Calculated properties

cubic Y$_{2}$O$_{3}$, Sb$_{\mathrm{Y}}$, Y site with O coordination number 6 and average bond distance 2.28 Å, supercell moment 0 μB for charge 0, 1 μB for charge -1, metastable atomic arrangement for charge 0 / DD-r2SCAN + one-dimensional multiphonon theory with HSE06 coupling (remark: one charge is never the lowest (negative U); one vibration describes it poorly; such values missed their lab check badly, and real capture can be far faster) / direct multiphonon capture cross-section at 300 K (electron capture at charge 0) 1e-14 cm²
ordered Hf$_{0.5}$Zr$_{0.5}$O$_{2}$ [Pc], Au$_{\mathrm{Hf}}$, total magnetization (μB): 1 for q = -4, 0 for q = -5, metastable minimum for q = -4 / r2SCAN + one-dimensional multiphonon theory with HSE06 coupling (remark: one charge is never the lowest (negative U); it has rearranged away from the named sites; an unsure charge correction; the repulsion is overstated; such values missed their lab check badly, and real capture can be far faster) / direct multiphonon capture cross-section at 300 K (electron capture at charge -4) 1.2e-22 cm²
α-quartz SiO2 [P3221], B on Si's site next to P on Si's site, net spin 0 μB at charge 0 and 1 μB at charge -1, in a metastable form at charge 0 / r2SCAN + one-dimensional multiphonon theory with HSE06 coupling (remark: one charge is never the lowest (negative U); other routes probably dominate; such values missed their lab check badly, and real capture can be far faster) / direct multiphonon capture cross-section at 300 K (hole capture at charge -1) 2e-24 cm²
diamond cubic Si [Fd-3m], N on Si's site next to interstitial Ni, net spin 1 μB at charge 0 and 0 μB at charge -1 / HSE06 + one-dimensional multiphonon theory (remark: from an extrapolated curve; other routes probably dominate; such values missed their lab check badly, and real capture can be far faster) / direct multiphonon capture cross-section at 300 K (hole capture at charge -1) 1e-16 cm² / direct multiphonon capture cross-section at 150 K (hole capture at charge -1) 4.9e-18 cm² / direct multiphonon capture cross-section at 450 K (hole capture at charge -1) 6.2e-16 cm² / direct multiphonon capture coefficient at 300 K (hole capture at charge -1) 1.6e-09 cm³/s / activation energy of the capture cross-section near 300 K (hole capture at charge -1) 0.12 eV
4H-SiC, defect pair of the H interstitial and a vanadium substitutional on Si, quasi-cubic Si site, spin moment 1 μB in charge state -1 and 2 μB in charge state -2 / r2SCAN + one-dimensional multiphonon theory with HSE06 coupling (remark: such values missed their lab check badly, and real capture can be far faster) / direct multiphonon capture cross-section at 300 K (electron capture at charge -1) 9.1e-18 cm²
InGaZnO4 [P2/m], Li on Zn's site next to N on O's site, with its cations ordered, on the O site with 2 Ga + 2 Zn neighbours at a mean 2.03 Å, net spin 2 μB at charge +2 and 1 μB at charge +1, in a metastable form at charge +1 / HISS + one-dimensional multiphonon theory with HSE06 coupling (remark: one charge is never the lowest (negative U); one vibration describes it poorly; near or past the s-wave limit, so it only shows fast capture; depends on where the coupling is taken; such values missed their lab check badly, and real capture can be far faster) / direct multiphonon capture cross-section at 300 K (electron capture at charge +2) 2.4e-13 cm²
rhombohedral perovskite LaAlO$_{3}$, Cu$_{\mathrm{Al}}$, M$_{tot}$ = 1 μ_B at q = -1, M$_{tot}$ = 0 μ_B at q = -2 / HISS + one-dimensional multiphonon theory with HSE06 coupling (remark: such values missed their lab check badly, and real capture can be far faster) / direct multiphonon capture cross-section at 300 K (electron capture at charge -1) 5.4e-17 cm²
rutile GeO2 [P42/mnm], N on O's site, net spin 1 μB at charge +4 and 0 μB at charge +3, in a metastable form at charge +3 / HSE06 + one-dimensional multiphonon theory (remark: it has rearranged away from the named sites; the same atoms are lower as another defect; one charge is never the lowest (negative U); the repulsion is overstated; such values missed their lab check badly, and real capture can be far faster) / direct multiphonon capture cross-section at 300 K (hole capture at charge +3) 2.5e-24 cm² / direct multiphonon capture cross-section at 450 K (hole capture at charge +3) 7.9e-23 cm² / direct multiphonon capture coefficient at 300 K (hole capture at charge +3) 2.6e-17 cm³/s / activation energy of the capture cross-section near 300 K (hole capture at charge +3) 0.24 eV
wurtzite AlN, V$_{\mathrm{N}}$-Ga$_{\mathrm{Al}}$, M$_{tot}$ = 0 μ_B at q = +1, M$_{tot}$ = 1 μ_B at q = 0 / HISS + one-dimensional multiphonon theory with HSE06 coupling (remark: from an extrapolated curve; other routes probably dominate; such values missed their lab check badly, and real capture can be far faster) / direct multiphonon capture cross-section at 300 K (electron capture at charge +1) 1.3e-17 cm²
anatase TiO$_{2}$ [I4$_{1}$/amd], Co$_{\mathrm{Ti}}$, total magnetization (μB): 3 for q = 0, 4 for q = -1, metastable minimum for q = 0 / HSE06 + one-dimensional multiphonon theory (remark: the same atoms are lower as another defect; a lower electronic state was found; the host also self-traps holes; such values missed their lab check badly, and real capture can be far faster) / direct multiphonon capture cross-section at 300 K (hole capture at charge -1) 1.3e-14 cm² / direct multiphonon capture cross-section at 150 K (hole capture at charge -1) 2.9e-14 cm² / direct multiphonon capture cross-section at 450 K (hole capture at charge -1) 7.7e-15 cm² / direct multiphonon capture coefficient at 300 K (hole capture at charge -1) 1.2e-07 cm³/s / activation energy of the capture cross-section near 300 K (hole capture at charge -1) -0.03 eV
monoclinic HfO$_{2}$, H$_{\mathrm{i}}$-Si$_{\mathrm{Hf}}$, M$_{tot}$ = 0 μ_B at q = +1, M$_{tot}$ = 1 μ_B at q = 0 / HSE06 + one-dimensional multiphonon theory (remark: one charge is never the lowest (negative U); one vibration describes it poorly; from an extrapolated curve; other routes probably dominate; such values missed their lab check badly, and real capture can be far faster) / direct multiphonon capture cross-section at 300 K (electron capture at charge +1) 5.7e-18 cm² / direct multiphonon capture cross-section at 150 K (electron capture at charge +1) 8.8e-20 cm² / direct multiphonon capture cross-section at 450 K (electron capture at charge +1) 4.9e-17 cm² / direct multiphonon capture coefficient at 300 K (electron capture at charge +1) 5.3e-11 cm³/s / activation energy of the capture cross-section near 300 K (electron capture at charge +1) 0.16 eV
cubic BAs [F-43m], vanadium (V, which isn't a vacancy) on B's site, net spin 2 μB at charge 0 and 3 μB at charge -1, in a metastable form at charge -1 / DD-r2SCAN + one-dimensional multiphonon theory with HSE06 coupling (remark: from an extrapolated curve; such values missed their lab check badly, and real capture can be far faster) / direct multiphonon capture cross-section at 300 K (electron capture at charge 0) 1.9e-14 cm²
cubic CdTe, H$_{\mathrm{i}}$, M$_{tot}$ = 1 μ_B at q = 0, M$_{tot}$ = 0 μ_B at q = -1 / r2SCAN + one-dimensional multiphonon theory with HSE06 coupling (remark: one charge is never the lowest (negative U); one vibration describes it poorly; such values missed their lab check badly, and real capture can be far faster) / direct multiphonon capture cross-section at 300 K (electron capture at charge 0) 3.6e-24 cm²
cubic Sc$_{2}$O$_{3}$ [Ia-3], N$_{\mathrm{O}}$, M$_{tot}$ = 1 μ_B at q = 0, M$_{tot}$ = 0 μ_B at q = -1 / r2SCAN + one-dimensional multiphonon theory with HSE06 coupling (remark: from an extrapolated curve; other routes probably dominate; near or past the s-wave limit, so it only shows fast capture; such values missed their lab check badly, and real capture can be far faster) / direct multiphonon capture cross-section at 300 K (hole capture at charge -1) 1.4e-14 cm²
tetragonal SrTiO3 [I4/mcm], Ru on Ti's site, net spin 3 μB at charge +1 and 2 μB at charge 0 / r2SCAN + one-dimensional multiphonon theory with HSE06 coupling (remark: depends on the cell's size; may include a distortion of the host itself; from an extrapolated curve; other routes probably dominate; such values missed their lab check badly, and real capture can be far faster) / direct multiphonon capture cross-section at 300 K (electron capture at charge +1) 5.6e-15 cm²
β-Ga2O3 [C2/m], vacancy of Ga next to interstitial H, on the Ga site with 4 O neighbours at a mean 1.84 Å, net spin 1 μB at charge -1 and 0 μB at charge -2, in a metastable form at charge -2 / HISS + one-dimensional multiphonon theory with HSE06 coupling (remark: such values missed their lab check badly, and real capture can be far faster) / direct multiphonon capture cross-section at 300 K (electron capture at charge -1) 1.2e-19 cm²
sinoite (Si$_{2}$N$_{2}$O), Bi$_{\mathrm{Si}}$, M$_{tot}$ = 0 μ_B at q = +1, M$_{tot}$ = 1 μ_B at q = 0 / r2SCAN + one-dimensional multiphonon theory with HSE06 coupling (remark: such values missed their lab check badly, and real capture can be far faster) / direct multiphonon capture cross-section at 300 K (hole capture at charge 0) 5.8e-16 cm²
diamond-cubic Ge [Fd-3m], Bi on Ge's site next to S on Ge's site, net spin 0 μB at charge +1 and 1 μB at charge 0 / HSE06 + one-dimensional multiphonon theory (remark: it has rearranged away from the named sites; one charge is never the lowest (negative U); the carrier changes its orbital on the way; from an extrapolated curve; near or past the s-wave limit, so it only shows fast capture; such values missed their lab check badly, and real capture can be far faster) / direct multiphonon capture cross-section at 300 K (electron capture at charge +1) 1.2e-13 cm² / direct multiphonon capture cross-section at 150 K (electron capture at charge +1) 1.3e-13 cm² / direct multiphonon capture cross-section at 450 K (electron capture at charge +1) 9.2e-14 cm² / direct multiphonon capture coefficient at 300 K (electron capture at charge +1) 3e-06 cm³/s / activation energy of the capture cross-section near 300 K (electron capture at charge +1) -0.01 eV
wurtzite GaN, V$_{\mathrm{Ga}}$-O$_{\mathrm{N}}$, M$_{tot}$ = 1 μ_B at q = -1, M$_{tot}$ = 0 μ_B at q = -2 / HSE06 + one-dimensional multiphonon theory (remark: other routes probably dominate; such values missed their lab check badly, and real capture can be far faster) / direct multiphonon capture cross-section at 300 K (electron capture at charge -1) 1.7e-21 cm² / direct multiphonon capture cross-section at 150 K (electron capture at charge -1) 2.7e-22 cm² / direct multiphonon capture cross-section at 450 K (electron capture at charge -1) 6e-21 cm² / direct multiphonon capture coefficient at 300 K (electron capture at charge -1) 4.6e-14 cm³/s / activation energy of the capture cross-section near 300 K (electron capture at charge -1) 0.08 eV
sapphire (Al$_{2}$O$_{3}$), Cu$_{\mathrm{Al}}$, M$_{tot}$ = 1 μ_B at q = +1, M$_{tot}$ = 2 μ_B at q = 0 / HISS + one-dimensional multiphonon theory with HSE06 coupling (remark: the carrier changes its orbital on the way; from an extrapolated curve; other routes probably dominate; such values missed their lab check badly, and real capture can be far faster) / direct multiphonon capture cross-section at 300 K (hole capture at charge 0) 1.3e-19 cm²
zincblende AlAs [F-43m], Ti$_{\mathrm{Al}}$, M$_{tot}$ = 1 μ_B at q = 0, M$_{tot}$ = 2 μ_B at q = -1 / DD-r2SCAN + one-dimensional multiphonon theory with HSE06 coupling (remark: other routes probably dominate; such values missed their lab check badly, and real capture can be far faster) / direct multiphonon capture cross-section at 300 K (electron capture at charge 0) 1.5e-24 cm²
monoclinic ZrO2 [P21/c], interstitial C, net spin 1 μB at charge +3 and 0 μB at charge +2, in a metastable form at charge +2 / HSE06 + one-dimensional multiphonon theory (remark: one charge is never the lowest (negative U); other routes probably dominate; such values missed their lab check badly, and real capture can be far faster) / direct multiphonon capture cross-section at 300 K (electron capture at charge +3) 3.4e-15 cm² / direct multiphonon capture cross-section at 150 K (electron capture at charge +3) 2.9e-15 cm² / direct multiphonon capture coefficient at 300 K (electron capture at charge +3) 2.3e-08 cm³/s / activation energy of the capture cross-section near 300 K (electron capture at charge +3) 0.02 eV
wurtzite ZnO [P63mc], Ru on Zn's site, net spin 4 μB at charge +2 and 5 μB at charge +1, in a metastable form at charge +2 / HSE06 + one-dimensional multiphonon theory (remark: a lower electronic state was found; one vibration describes it poorly; other routes probably dominate; such values missed their lab check badly, and real capture can be far faster) / direct multiphonon capture cross-section at 300 K (electron capture at charge +2) 4.5e-15 cm² / direct multiphonon capture cross-section at 150 K (electron capture at charge +2) 1.3e-15 cm² / direct multiphonon capture cross-section at 450 K (electron capture at charge +2) 7.5e-15 cm² / direct multiphonon capture coefficient at 300 K (electron capture at charge +2) 1.1e-07 cm³/s / activation energy of the capture cross-section near 300 K (electron capture at charge +2) 0.04 eV / direct multiphonon capture cross-section at 300 K (hole capture at charge +1) 4e-23 cm²
β-Si$_{3}$N$_{4}$ [P6$_{3}$/m], V$_{\mathrm{N}}$-Al$_{\mathrm{Si}}$, 3-fold Si-coordinated N site, mean distance 1.73 Å, total magnetic moment 0 μB for q = 0 and 1 μB for q = -1 / HSE06 + one-dimensional multiphonon theory (remark: other routes probably dominate; such values missed their lab check badly, and real capture can be far faster) / direct multiphonon capture cross-section at 300 K (hole capture at charge -1) 1.2e-24 cm² / direct multiphonon capture cross-section at 450 K (hole capture at charge -1) 7.6e-24 cm² / direct multiphonon capture coefficient at 300 K (hole capture at charge -1) 1.4e-17 cm³/s
zinc-blende GaAs [F-43m], O on As's site next to a vacancy of As, net spin 1 μB at charge -1 and 0 μB at charge -2, in a metastable form at charge -1 / HISS + one-dimensional multiphonon theory with HSE06 coupling (remark: one charge is never the lowest (negative U); the same atoms are lower as another defect; one vibration describes it poorly; such values missed their lab check badly, and real capture can be far faster) / direct multiphonon capture cross-section at 300 K (electron capture at charge -1) 1.3e-16 cm²